First-principles data

Task: estimate the r2SCAN result for NiCuIn3 in Imma.
Answer: electric field gradient (EFG) V_zz at copper nuclei 0.58 ×10²¹ V/m², asymmetry parameter of the electric field gradient at Cu 0.74, magnitude of C_Q(Cu) 3.08 MHz and frequency of the uppermost Cu NQR line 1.67 MHz

Task: estimate the r2SCAN result for BaMg2Au2 in I4/mmm (remark: metallic, and in good metals electrons carry most of the heat).
Answer: electronic thermal conductivity κ_e at 300 K estimated using the Wiedemann-Franz law 50 W m-1 K-1, ratio of bulk to shear moduli (K/G) 2.59, longitudinal wave velocity 3.10 km/s, transverse acoustic velocity 1.57 km/s, mean sound velocity v_m 1.75 km/s, T_D 178 K and minimum lattice thermal conductivity κ_min 0.40 W m-1 K-1